DFT results

- C$_{14}$H$_{14}$ClNO$_5$ [P2$_1$]: r²SCAN+rVV10 quadrupole coupling size (Cl) 69.2 MHz, highest NQR line (Cl) 34.6 MHz
- LaTiAsO$_2$ [Cmcm]: r2SCAN meta-GGA quadrupole coupling size (Ti) 86.9 MHz, highest NQR line (Ti) 18.6 MHz, field gradient Vzz (As) -16.0 ×10²¹ V/m², field gradient's asymmetry (As) 0.18, quadrupole coupling size (As) 121 MHz, highest NQR line (As) 60.6 MHz
- Mn$_2$Ni$_4$Zn$_2$C [I4/mmm]: r2SCAN meta-GGA quadrupole coupling size (Ni) 10.3 MHz, highest NQR line (Ni) 5.52 MHz, field gradient Vzz (Zn) 0.76 ×10²¹ V/m², field gradient's asymmetry (Zn) 0.00, quadrupole coupling size (Zn) 2.25 MHz, highest NQR line (Zn) 0.676 MHz
- Zr$_2$TaMo$_3$ [R$\bar{3}$m]: r2SCAN meta-GGA quadrupole coupling size (Ta) 445 MHz, highest NQR line (Ta) 95.4 MHz, field gradient Vzz (Mo) 1.85 ×10²¹ V/m², field gradient's asymmetry (Mo) 0.25, quadrupole coupling size (Mo) 0.985 MHz, highest NQR line (Mo) 0.292 MHz
- CuAuIn2S4 [Fmm2]: r2SCAN meta-GGA quadrupole coupling size (In) 103 MHz, highest NQR line (In) 16.3 MHz
- CeTiGe [I4/mmm]: r2SCAN meta-GGA quadrupole coupling size (Ge) 2.09 MHz, highest NQR line (Ge) 0.348 MHz
- BiMgCo$_3$O$_8$ [R$\bar{3}$m]: r²SCAN+U quadrupole coupling size (Mg) 0.371 MHz, highest NQR line (Mg) 0.111 MHz, field gradient Vzz (Co) -8.65 ×10²¹ V/m², field gradient's asymmetry (Co) 0.02, quadrupole coupling size (Co) 87.9 MHz, highest NQR line (Co) 18.8 MHz
- BaSrCl$_2$F$_2$ [P4mm]: r2SCAN meta-GGA quadrupole coupling size (Sr) 14.0 MHz, highest NQR line (Sr) 2.33 MHz, field gradient Vzz (F) -1.18 ×10²¹ V/m², field gradient's asymmetry (F) 0.79
- V$_4$MnRu [P4/mmm]: r2SCAN meta-GGA quadrupole coupling size (Ru) 32.9 MHz, highest NQR line (Ru) 9.88 MHz
- MnNiPd$_6$ [P4/mmm]: r2SCAN meta-GGA quadrupole coupling size (Ni) 18.8 MHz, highest NQR line (Ni) 9.40 MHz
- Na$_4$Mn$_3$TaS$_8$ [R$\bar{3}$m]: r2SCAN meta-GGA quadrupole coupling size (Ta) 28.9 MHz, highest NQR line (Ta) 6.00 MHz
- K$_2$CrH$_2$F$_8$ [P2$_1$/c]: r²SCAN+U quadrupole coupling size (Cr) 27.4 MHz, highest NQR line (Cr) 13.7 MHz, field gradient Vzz (H) 2.75 ×10²¹ V/m², field gradient's asymmetry (H) 0.02, quadrupole coupling size (H) 0.190 MHz, highest NQR line (H) 0.143 MHz
- RbGeH$_3$ (germylrubidium) [P2$_1$/m]: r2SCAN meta-GGA quadrupole coupling size (Ge) 68.7 MHz, highest NQR line (Ge) 11.4 MHz
- Nb$_2$VPt [P4$_2$/mmc]: r2SCAN meta-GGA quadrupole coupling size (V) 0.561 MHz, highest NQR line (V) 0.120 MHz
- MnHfTe4 [P2/m]: r²SCAN+rVV10 quadrupole coupling size (Hf) 599 MHz, highest NQR line (Hf) 116 MHz
- BaPdGa$_2$Ge [I4mm]: r2SCAN meta-GGA quadrupole coupling size (Pd) 52.4 MHz, highest NQR line (Pd) 15.7 MHz, field gradient Vzz (Ga) 6.22 ×10²¹ V/m², field gradient's asymmetry (Ga) 0.33, quadrupole coupling size (Ga) 25.7 MHz, highest NQR line (Ga) 13.1 MHz